At the PET-OMAD-S+D3(BJ) (machine-learned potential) level, As substituting for S (site 4 of 5) in Ba4Se3S5 (space group P1) (1 in 15) shows an energy of substitution of 1.77 eV.